{"formula": "RhBi3", "sg": "Cmcm, #63", "measured": "RhBi3 (NiB3 type, orthorhombic, Pnma): band gap 0 eV (a metal, no gap)", "xc": "r2SCAN+rVV10", "calculated band gap E_g [eV]": 0.00}
{"formula": "BaPdF4", "sg": "I4/mcm", "case": "(112) surface, ending in F over 2 F", "xc": "r2SCAN meta-GGA", "height of occupied surface states above the valence-band maximum (VBM) [eV]": 0.52, "directionally averaged tensile surface stress [N/m]": 0.0}
{"formula": "β-Si3N4", "case": "migration of the B interstitial, charge state +1", "xc": "HSE06 hybrid DFT", "migration barrier along [0 0 1] [eV]": 1.11}
{"formula": "As1.75Ni0.25Se3", "sg": "P21/c", "case": "random alloy", "xc": "r2SCAN+rVV10", "ΔH_mix [meV/atom]": 60.5, "solid-solution interaction parameter W [eV per shared site]": 1.382, "net magnetic spin moment μ_spin [μB/atom]": 0.05, "calculated density [g/cm3]": 5.08, "relative volume deviation from Vegard's law [%]": -0.4}
{"formula": "MgSc2S4", "sg": "Fd-3m", "case": "neutral Mg vacancy, Mg-rich", "xc": "r2SCAN meta-GGA", "E_f [eV]": 5.91}
{"formula": "La4Bi2O9", "sg": "P1", "case": "Dy on La's site, site 1a at 0 0 0, in the growth that favours it most", "xc": "r2SCAN with HSE06 band edges", "remark": "further charges may be stable", "formation energy at the VBM for charge state 0 [eV]": 0.18}
{"formula": "LiTcO2F4", "sg": "P-421m", "xc": "r2SCAN+rVV10", "single-layer thickness (outermost atoms, center to center) [Å]": 6.93, "layer strain upon isolation from the bulk [%]": 0.0, "interlayer distance in the bulk crystal [Å]": 8.70, "shortest interatomic distance between layers [Å]": 2.96}
{"formula": "ZnBeSe2", "sg": "Cm, #8", "case": "(11-3) surface, ZnBeSe-terminated, with Se beneath, from the bulk band edges", "xc": "HSE06 hybrid DFT", "VBM depth below vacuum [eV]": 6.17}
{"formula": "Nb2MoO8", "sg": "P1", "case": "Tm on Nb's site, site 1a at 0.37 0.13 0.26", "xc": "r2SCAN with HSE06 band edges", "N_unpaired (excluding 4f, q = +2)": 0.00, "N_unpaired (excluding 4f, q = +1)": 1, "N_unpaired (excluding 4f, q = 0)": 0.00, "N_unpaired (excluding 4f, q = -2)": 0.00}
{"formula": "monoclinic HfO2", "sg": "P21/c", "case": "F on O's site next to Sr on Hf's site", "xc": "PBE0", "remark": "the host may rearrange around F_O–Sr_Hf(+1); the host may rearrange around Sr_Hf(0)", "association energy (energy released on pairing) for F_O⁺ + Sr_Hf⁰ ⇌ (F_O–Sr_Hf)⁺ [eV]": 0.65}
{"formula": "orthorhombic BiSbSe3", "sg": "Pnma, #62", "case": "Sb vacancy defect, at the defect's most favorable μ limit", "xc": "r2SCAN+rVV10 with HSE06 band edges", "remark": "further charges may be stable", "defect formation energy at mid-gap [eV]": 1.13}
{"formula": "Cu(IO3)2", "sg": "P21", "case": "(100) surface, ending in O over O and O, from the bulk band edges", "xc": "r2SCAN meta-GGA", "VBM depth below vacuum [eV]": 7.05}
{"formula": "CdGaSbSe", "sg": "R3m, #160", "case": "O on the Sb site", "xc": "r2SCAN+rVV10 with HSE06 band edges", "transition level (+/-) above E_v [eV]": 0.64, "transition level (+/-) below E_c [eV]": 0.32}
{"formula": "C20H28CoNa2O26", "sg": "P-1, #2", "case": "(110) surface, HO3-terminated, with CH5O beneath, from the bulk band edges", "xc": "HSE06 hybrid DFT", "CBM depth below vacuum [eV]": 3.83}
{"formula": "CdSnSbP", "sg": "Cc, #9", "case": "O on the Sb site", "xc": "r2SCAN+rVV10 with HSE06 band edges", "transition level (+/-) above E_v [eV]": 0.37, "transition level (+/-) below E_c [eV]": 0.22}
{"formula": "LiMg2RuH7", "sg": "P63/mmc", "case": "Li vacancy, in equilibrium with the phases into which the crystal would decompose", "xc": "r2SCAN with HSE06 band edges", "formation energy at the VBM for charge state +3 [eV]": -3.62, "formation energy at the VBM for charge state +2 [eV]": -1.36, "formation energy at the VBM for charge state +1 [eV]": 0.95, "formation energy at the VBM for charge state 0 [eV]": 3.04, "formation energy at the VBM for charge state -1 [eV]": 4.00}